When cubic TiSc<sub>3</sub>N<sub>4</sub> in Pm-3m is calculated with DFT (PBEsol), the Poisson's ratio (Hill average) is 0.189.
When cubic PdHf<sub>6</sub>Sb in Pm-3 is calculated with PET-OMat-S (machine-learned potential), the Poisson's ratio (Hill average) is 0.287, the longitudinal speed of sound in a polycrystal is 3.815 km/s, the transverse speed of sound in a polycrystal is 2.086 km/s and the elastic Debye temperature is 251.9 K.
We ran DFT (PBEsol) on cubic AlSr<sub>3</sub>O in Pm-3m and found that its Poisson's ratio (Hill average) is 0.283, its longitudinal speed of sound in a polycrystal is 4.346 km/s, its transverse speed of sound in a polycrystal is 2.390 km/s and its elastic Debye temperature is 265.5 K.
When SrAlO3 in Pm-3m is calculated with DFT (PBEsol), the Poisson's ratio (Hill average) is 0.296, the longitudinal speed of sound in a polycrystal is 7.297 km/s, the transverse speed of sound in a polycrystal is 3.928 km/s and the elastic Debye temperature is 589.4 K.